Simulation summary

1. omeiite (OsAs2) in Pnnm, No. 58: PBE Debye temperature ΘD from the average sound velocity 421.5 K
2. ZnHgS2 in P-4m2, No. 115: PBE+D4 Debye temperature ΘD from the average sound velocity 220.9 K
3. Fe3Sb in Pm-3m: PBEsol Debye temperature ΘD from the average sound velocity 317.4 K
4. Al4P3As in Amm2, No. 38: PET-OMAD-S+D3(BJ) (machine-learned potential) Debye temperature ΘD from the average sound velocity 460.5 K